Computed values

Task: estimate the transition-state theory on HSE06-D3(BJ)//r2SCAN+rVV10 result for the reaction SiH3CH3(g) → SiH2CH3* + H* (dissociative adsorption) at the two atoms of one dimer (bare Si and bare Si) on clean Si(001)-(2×1) surface, εxx = εyy = +3.0% (in-plane supercell area 2.51 nm²) (remark: r2SCAN+rVV10 missed its lab check on barriers).
Answer: log10 of the rate constant of crossing the barrier in s⁻¹ (from the adsorbed state, 800 °C) 11.1 and log10 of the rate constant of crossing the barrier in s⁻¹ (from the adsorbed state, 1000 °C) 11.3

Q: What does r2SCAN+rVV10 give for HfI4 adsorbed on a full inhibitor layer of acetylacetone (enol) (bound by Hacac + NH2* → C5H7O2* + NH3; 3.4 per nm²) on amorphous Si3N4, surface groups: 4.3 NH2/nm² + 4.3 NH/nm² (in-plane cell area 1.16 nm²) (remark: not checked against measurements; one patch of a glass that a learned potential made; the slab has a lower form)?
A: The molecular adsorption energy (negative if bound) is -1.54 eV.

Task: estimate the r²SCAN result for P42/nmc tetragonal HfO2, Ba on 6.25% of cation sites, compensating O vacancies on 3.12% of O sites (film constrained in plane to the (001) net of the polar phase, biaxially strained by +2%, own lowest-energy orientation, alloy modeled by one Hf30Ba2O62 SQS) (remark: the same calculation in r2SCAN+rVV10 missed its lab check; the tetragonal cell is distorted, and is tetragonal only on average).
Answer: mean static permittivity (at fixed strain) 28.6, static permittivity normal to the film (at fixed strain, with its fourfold axis in the film's plane) 33.8, lowest principal static permittivity (at fixed strain) 21.8, middle principal static permittivity (at fixed strain) 29.3 and highest principal static permittivity (at fixed strain) 34.6

Q: What does one-shot HSE06 on r2SCAN+rVV10 orbitals and geometries give for an isolated TiO2(001) slab of 6 cation layers cleaved from bulk anatase (I41/amd) ((2×2) surface cell of 57 Å², 3 HF adsorbed per side) (remark: not checked against measurements; sensitive to the arrangement of H; one-shot gaps come out too wide in this compound; the k-mesh can miss a band edge)?
A: The electron affinity (mean of both faces) is 4.38 eV and the calculated band gap (counting any surface states) is 4.1 eV.

Task: estimate the r²SCAN result for an O atom (bonded to 1 In and 2 Ga; 3.60 Å from the defect) at interstitial H (charge +1; as a hydroxyl; nearest metals Ga at 2.4 Å, Zn at 2.7 Å, Zn at 2.8 Å, Zn at 2.9 Å and Ga at 3.0 Å) in amorphous phase of In-Ga-Zn-O with 3:1:1 cation stoichiometry (remark: such values missed their lab check; a learned potential made the glass).
Answer: quadrupole coupling C_Q of ¹⁷O 5.10 MHz and field-gradient asymmetry η 0.40

Task: estimate the r2SCAN-D4//PBE0-D3(BJ) result for the gas-phase reaction SiF3(StBu) → SiF3 + StBu (remark: not checked against measurements).
Answer: bond dissociation enthalpy at 298 K 378.5 kJ/mol

Q: What does PBE0-D3(BJ)//ωB97X-D3(BJ) give for the F⁻ + InFBr⁺ ion-pair channel of gas-phase InF2Br under electron impact (remark: not checked against measurements)?
A: The thermochemical threshold energy at 0 K is 9.37 eV.

Q: What does ωB97M-V//ωB97X-D3(BJ) give for the electron-induced loss of a singly charged bromine cation from gas-phase BFBr2 leaving neutral BFBr and 2 free electrons (remark: not checked against measurements)?
A: The thermochemical threshold energy at 0 K is 16.03 eV.

Q: What does ωB97X-D3(BJ) give for gaseous GaMe2(SiH3)⁺ (doublet, cation of: dimethyl(silyl)gallium)?
A: The Hirshfeld charge on the Ga atom is 0.63 e, the Hirshfeld charge on each methyl ligand is 0.02 e, the Hirshfeld charge on the silyl ligand is 0.33 e, the Hirshfeld spin population on the Ga atom is 0.24, the Hirshfeld spin population on each methyl ligand is 0.08 and the Hirshfeld spin population on the silyl ligand is 0.60.

Q: What does DD-PBE0 on HSE06 geometries give for a silicon-site vacancy in zinc-blende SiGe (#216) (an ordered alloy, charge +1, spin 1/2, about C3v symmetry, nucleus: Ge with 3 Si at 2.41 Å, with the most spin) (remark: sensitive to the k-mesh; rough, as it's sensitive to the k-mesh; the isotropic part lacks core polarization)?
A: The isotropic ⁷³Ge hyperfine coupling a is -161 MHz and the axial ⁷³Ge hyperfine coupling b (A∥ = a + 2b) is -17.0 MHz.

Task: estimate the HSE06 on r2SCAN geometries result for an In atom (bonded to 5 O at 2.13 to 2.30 Å) in a-InZnO (In:Zn = 1:5) (no defects, quench #2) (remark: such values missed their lab check, which had only other elements; a learned potential made the glass).
Answer: quadrupole coupling C_Q of ¹¹⁵In 248 MHz

Q: What does optB88-vdW//rev-vdW-DF2 give for the reaction Ti(NH3)(Cp)* → Ti(NH2)(Cp)* + H* on N/Ti-terminated TiN(100) (remark: the same calculation in rev-vdW-DF2 missed its lab check)?
A: The activation barrier from the adsorbed reactant is 0.40 eV.

Q: What does ωB97X-D3(BJ) give for gaseous Te(vinyl)⁺ (triplet, cation of: vinyltellurium)?
A: The Hirshfeld charge on the Te atom is 0.75 e, the Hirshfeld charge on the vinyl ligand is 0.25 e, the Hirshfeld spin population on the Te atom is 1.71 and the Hirshfeld spin population on the vinyl ligand is 0.29.

Task: estimate the rev-vdW-DF2 result for a bilayer of WSSe (Se-W-S from the bottom) on MoSe2 in AbA AbA stacking (stacking listed bottom to top, anions in uppercase, layers strained to a common in-plane lattice constant) (remark: not checked against measurements; sensitive to the choice of valence shells).
Answer: energy relative to AbA BcB stacking 69.40 meV per unit cell and interlayer spacing between the facing atomic planes 3.796 Å

Task: estimate the B2GP-PLYP-D3(BJ)//ωB97X-D3(BJ) result for gaseous Ta(SH) (name: (sulfanyl)tantalum) (remark: a ground state's spin is unsure; spin-contaminated).
Answer: electronic energy of the quintet relative to the triplet 0.22 eV

Q: What does PBEsol on HSE06 geometries give for interstitial B in monoclinic HfO2 (P21/c) (charge 0, spin 1/2, about C1 symmetry, nucleus: Hf with 7 O at 2.06 to 2.36 Å and 1 B at 2.39 Å, 2.39 Å from the atom with the most spin) (remark: hardly checked against measurements for such a metal; this charge is never the stable one; the orbital term is left out, and may be large; the isotropic part lacks core polarization)?
A: The isotropic ¹⁷⁷Hf hyperfine coupling a is -17.2 MHz and the axial ¹⁷⁷Hf hyperfine coupling b (A∥ = a + 2b) is -0.60 MHz.

Q: What does r²SCAN give for a Si vacancy with added 3 H near the interface of HfO2/SiO2 on Si0.75Ge0.25(001) strained to Si (3.1 Å into the Si0.75Ge0.25 from interface 1, its upper (001) face against SiO2) (remark: one site in one model; the defect moves or rebonds away from this site; an unsure charge correction; not checked against measurements)?
A: The binding energy (positive if bound) relative to 3 free H atoms (Fermi level at the VBM of Si0.75Ge0.25) is 6.29 eV, the binding energy (positive if bound) relative to 3 free H atoms (Fermi level at mid-gap of Si0.75Ge0.25) is 5.15 eV and the binding energy (positive if bound) relative to 3 free H atoms (Fermi level at the CBM of Si0.75Ge0.25) is 4.10 eV.

Task: estimate the r2SCAN+rVV10 result for HfO2 + 6.25 at.% Be (cation basis), orthorhombic Pbca, antipolar, with 3.12% of O sites empty to balance the dopant charge (zero stress, one Hf30Be2O62 special quasirandom structure (SQS)).
Answer: volume per cation site 32.88 Å³

Task: estimate the optB88-vdW//rev-vdW-DF2 result for BN* → B* + N* on Al/Ir-terminated IrAl(110) (remark: the same calculation in rev-vdW-DF2 missed its lab check).
Answer: activation barrier from the adsorbed reactant 1.66 eV

Q: What does HSE06 ΔSCF give for a Ga atom (bonded to 3 O at 1.78 to 1.92 Å and 1 N at 1.97 Å; 2.5 Å from the defect's centre; 1.2 Å into the amorphous SiO2 from the interface at the N face (000-1) of GaN) at interstitial H (charge +1; 3.6 Å into the amorphous SiO2 from the interface at the N face (000-1) of GaN) in a stack of SiO2 on polar GaN surfaces (remark: atoms' shifts narrowly missed their lab check; one small model of the interface)?
A: The core-level Ga 2p binding-energy shift (relative to the same atom without the defect) is 1.28 eV.

Q: What does RPBE//rev-vdW-DF2 give for the reaction TiHCpCl2* → TiCpCl2* + H* on Al-terminated γ-TiAl(110) (remark: this method puts whole depositions too far uphill; may include the slab's own magnetism)?
A: The reaction energy (each species adsorbed separately) is -0.26 eV.

Q: What does r2SCAN+rVV10 give for a short-circuited metal-insulator-metal stack (metal: Al(111), insulator: wurtzite Al0.67Sc0.33N(0001)) (8 cation planes thick, ordered alloy with zigzag chains of the rarer cation, fcc Al strained to fit the film, abrupt single-domain model, with 1/3 H added for each outermost cation at its top interface, polarized away from the top interface) (remark: the same calculation in HSE06 missed its lab check; an electrode reconstructed)?
A: The electron barrier (interface that the polarization points away from) is 1.01 eV, the electron barrier (interface that the polarization points toward) is 1.19 eV, the hole barrier (interface that the polarization points away from) is 2.35 eV and the hole barrier (interface that the polarization points toward) is 2.17 eV.

Task: estimate the PBEsol ΔSCF on r2SCAN+rVV10 geometries result for a surface Ga atom (bonded to 3 N and 2 F; 1.8 Å below the surface's top heavy atom; one of 3 alike) of (0001) surface of GaN with three fluorine atoms for every four outermost gallium atoms (remark: its lab check passed, but had no case like this; the slab has an unscreened polarization field; its calibration, in a metal, may not carry over).
Answer: core-level Ga 2p3/2 binding energy (from the vacuum level, calibrated to one measured line) 1124.57 eV

Q: What does r2SCAN-D4//PBE0-D3(BJ) give for the gas-phase reaction GePh4 → GePh3 + Ph (remark: not checked against measurements)?
A: The bond dissociation enthalpy at 298 K is 340.1 kJ/mol.